According to r²SCAN+rVV10, As1 Bi1 Sb2 (Cm) has a formation energy of 0.02 eV per atom.

At the r2SCAN level, Ba2 Cu1 Ni2 (P-3m1) shows a formation energy of -0.02 eV per atom.